Pt2 S7 Sn2 Te1 [Cm, No. 8], neutral S monovacancy (site 1 of 5), 24-atom cell by r²SCAN => mean radial displacement of the defect's first coordination shell (positive outward) 0.151 Å, maximum displacement of a host atom from its unrelaxed position 0.678 Å
La1 P2 Rh2 [P3_221, No. 154], neutral Rh antisite on the P site, 30-atom cell by r²SCAN => mean radial displacement of the defect's first coordination shell (positive outward) 0.230 Å, maximum displacement of a host atom from its unrelaxed position 0.537 Å
Sc4SeS2 [R-3m], neutral S vacancy, 28-atom cell by r²SCAN => mean radial displacement of the defect's first coordination shell (positive outward) -0.059 Å, maximum displacement of a host atom from its unrelaxed position 0.106 Å
Cd1 Pb3 S1 Se3 [P1, No. 1], neutral Cd antisite on the Pb site (site 1 of 3), 32-atom cell by r²SCAN => mean radial displacement of the defect's first coordination shell (positive outward) -0.177 Å, maximum displacement of a host atom from its unrelaxed position 0.432 Å
Mn2FeAl [F-43m], neutral Al-on-Mn antisite (next to 4 Fe and 4 Mn), 32-atom cell by r²SCAN => mean radial displacement of the defect's first coordination shell (positive outward) -0.019 Å, maximum displacement of a host atom from its unrelaxed position 0.050 Å
As1 P2 Rb2 [Fmmm, No. 69], neutral P monovacancy, 30-atom cell by HSE => mean radial displacement of the defect's first coordination shell (positive outward) -0.728 Å, maximum displacement of a host atom from its unrelaxed position 0.866 Å
C3 Ru2 Ti5 [R-3m, No. 166], neutral Ru monovacancy, 40-atom cell by r²SCAN => mean radial displacement of the defect's first coordination shell (positive outward) -0.009 Å, maximum displacement of a host atom from its unrelaxed position 0.083 Å
C7 Hf2 Zr5 [R-3m, No. 166], neutral Hf monovacancy, 42-atom cell by r²SCAN => mean radial displacement of the defect's first coordination shell (positive outward) 0.137 Å, maximum displacement of a host atom from its unrelaxed position 0.144 Å
Al5 Mn2 [R-3m, No. 166], neutral Al monovacancy (14-fold site), 28-atom cell by GGA-PBEsol => mean radial displacement of the defect's first coordination shell (positive outward) -0.039 Å, maximum displacement of a host atom from its unrelaxed position 0.263 Å
Ga1 In1 Sb2 [R3m, No. 160], neutral Sb antisite on the Ga site (site 1 of 2), 32-atom cell by r²SCAN => mean radial displacement of the defect's first coordination shell (positive outward) 0.215 Å, maximum displacement of a host atom from its unrelaxed position 0.266 Å
PtSeTe [P3m1], neutral Se vacancy (site 4 of 5), 45-atom cell by r2SCAN+D3(BJ) => mean radial displacement of the defect's first coordination shell (positive outward) 0.039 Å, maximum displacement of a host atom from its unrelaxed position 0.110 Å
S8 V9 [P1, No. 1], neutral vanadium monovacancy (site 9 of 9), 34-atom cell by r²SCAN => mean radial displacement of the defect's first coordination shell (positive outward) -0.028 Å, maximum displacement of a host atom from its unrelaxed position 0.081 Å
GaAl5P6 [P-4m2], neutral Ga-on-Al antisite (site 3 of 3), 48-atom cell by r²SCAN => mean radial displacement of the defect's first coordination shell (positive outward) -0.001 Å, maximum displacement of a host atom from its unrelaxed position 0.004 Å
Au1 Mn3 N1 [Pm-3m, No. 221], neutral N monovacancy, 35-atom cell by r²SCAN (remark: not the ground state) => mean radial displacement of the defect's first coordination shell (positive outward) -0.017 Å, maximum displacement of a host atom from its unrelaxed position 0.030 Å
Hf2 Sb3 Sn1 [P-4m2, No. 115], neutral Sb monovacancy (8-fold site), 24-atom cell by r²SCAN => mean radial displacement of the defect's first coordination shell (positive outward) -0.131 Å, maximum displacement of a host atom from its unrelaxed position 0.347 Å
Cu1 Ga1 O4 Pd1 [Imma, No. 74], neutral Cu monovacancy, 28-atom cell by r²SCAN => mean radial displacement of the defect's first coordination shell (positive outward) 0.067 Å, maximum displacement of a host atom from its unrelaxed position 0.082 Å
Al2 Ga2 La1 Y1 [P-3m1, No. 164], neutral Al monovacancy, 24-atom cell by r²SCAN => mean radial displacement of the defect's first coordination shell (positive outward) -0.090 Å, maximum displacement of a host atom from its unrelaxed position 0.090 Å
Ag1 K1 Se1 [P4/nmm, No. 129], neutral K monovacancy, 24-atom cell by r²SCAN => mean radial displacement of the defect's first coordination shell (positive outward) -0.036 Å, maximum displacement of a host atom from its unrelaxed position 0.149 Å
Au2 Ga1 Mn1 [Fm-3m, No. 225], neutral Ga monovacancy, 32-atom cell by r²SCAN => mean radial displacement of the defect's first coordination shell (positive outward) -0.081 Å, maximum displacement of a host atom from its unrelaxed position 0.081 Å
MgAuF5 [P-1], neutral Au-on-Mg antisite, 28-atom cell by r²SCAN => mean radial displacement of the defect's first coordination shell (positive outward) 0.208 Å, maximum displacement of a host atom from its unrelaxed position 0.436 Å
Ge7 Si2 Sn3 [C2, No. 5], neutral Ge monovacancy (site 6 of 6), 36-atom cell by r²SCAN => mean radial displacement of the defect's first coordination shell (positive outward) -0.224 Å, maximum displacement of a host atom from its unrelaxed position 0.415 Å
Al1 Ta2 W1 [P4/mmm, No. 123], neutral Al monovacancy, 32-atom cell by r²SCAN => mean radial displacement of the defect's first coordination shell (positive outward) -0.040 Å, maximum displacement of a host atom from its unrelaxed position 0.086 Å
Mo1 Ta3 [I4/mmm, No. 139], neutral Ta antisite on the Mo site, 32-atom cell by r²SCAN => mean radial displacement of the defect's first coordination shell (positive outward) 0.037 Å, maximum displacement of a host atom from its unrelaxed position 0.040 Å
C7 Hf6 Nb1 [R-3m, No. 166], neutral Hf monovacancy (site 1 of 3), 42-atom cell by r²SCAN => mean radial displacement of the defect's first coordination shell (positive outward) 0.116 Å, maximum displacement of a host atom from its unrelaxed position 0.122 Å
In3 Sc10 Te3 [P-62m, No. 189], neutral Sc antisite on the In site, 32-atom cell by r²SCAN => mean radial displacement of the defect's first coordination shell (positive outward) -0.001 Å, maximum displacement of a host atom from its unrelaxed position 0.420 Å
Al7As4Sb3 [Imm2], neutral Al vacancy (site 1 of 4), 28-atom cell by r²SCAN => mean radial displacement of the defect's first coordination shell (positive outward) -0.275 Å, maximum displacement of a host atom from its unrelaxed position 0.711 Å
Ge1 O5 Sr1 Zr1 [C2/c, No. 15], neutral Sr monovacancy, 32-atom cell by r²SCAN => mean radial displacement of the defect's first coordination shell (positive outward) 0.093 Å, maximum displacement of a host atom from its unrelaxed position 0.402 Å
LaY4Se5 [R-3m], neutral Se vacancy (site 2 of 3), 30-atom cell by r²SCAN => mean radial displacement of the defect's first coordination shell (positive outward) -0.063 Å, maximum displacement of a host atom from its unrelaxed position 0.095 Å
Cu4 Pd5 W1 [P4/mmm, No. 123], neutral Cu monovacancy (site 2 of 2), 40-atom cell by r²SCAN => mean radial displacement of the defect's first coordination shell (positive outward) -0.039 Å, maximum displacement of a host atom from its unrelaxed position 0.075 Å
Y2Ru3Cu [R-3m], neutral Ru vacancy, 24-atom cell by r²SCAN => mean radial displacement of the defect's first coordination shell (positive outward) -0.008 Å, maximum displacement of a host atom from its unrelaxed position 0.067 Å
Co5 Ir1 [Cm, No. 8], neutral Ir antisite on the Co site (site 4 of 5), 36-atom cell by GGA-PBEsol => mean radial displacement of the defect's first coordination shell (positive outward) 0.031 Å, maximum displacement of a host atom from its unrelaxed position 0.044 Å
In3GaAl2P6 [Pm], neutral P vacancy (site 6 of 6), 24-atom cell by r²SCAN => mean radial displacement of the defect's first coordination shell (positive outward) -0.153 Å, maximum displacement of a host atom from its unrelaxed position 0.753 Å